Mg3Al3N5 [R3m]; HSE; net moment 0.00 μB per atom